First-principles data

| crystal | space group | case | functional | remark | result |
|---|---|---|---|---|---|
| monoclinic scandium oxide fluoride | - | 300 K | r2SCAN meta-GGA | - | median heat-carrier MFP 10 nm; κ-weighted median phonon speed 3.7 km s⁻¹; τ_median of heat-conducting phonons 2.8 ps |
| Ga2(SeO3)3 | P63/m | - | r2SCAN meta-GGA | - | r.m.s. amplitude of thermal vibration of Ga along the c-axis at T = 298 K 0.067 angstrom; Ga RMS displacement ⊥ c at 298 K 0.105 angstrom; r.m.s. amplitude of thermal vibration of Se along the c-axis at T = 298 K 0.083 angstrom; Se RMS displacement ⊥ c at 298 K 0.101 angstrom; r.m.s. amplitude of thermal vibration of O along the c-axis at T = 298 K 0.092 angstrom; O RMS displacement ⊥ c at 298 K 0.116 angstrom |
| rhombohedral BiCaO₃ | R3 | positive charge carriers (holes) | HSE06+SOC | The holes are so heavy that they may hop rather than move in bands, which the calculation assumes | peak relaxation-time-normalized power factor at 300 K 11 ×10¹⁰ W/(m K² s); peak relaxation-time-normalized power factor at 600 K 12 ×10¹⁰ W/(m K² s); peak relaxation-time-normalized power factor at 900 K 11 ×10¹⁰ W/(m K² s) |
| triclinic Gd₃La₅O₁₂ | P1 | - | r2SCAN and HSE06 | - | longitudinal e_max 0.13 C/m²; longitudinal piezoelectric d constant maximised over direction 0.7 pC/N; largest shear piezoelectric strain coefficient 0.7 pC/N; magnitude of d_h 0.7 pC/N; largest longitudinal piezoelectric voltage constant 4.6 mV m/N; largest squared thickness coupling factor 0.1 % |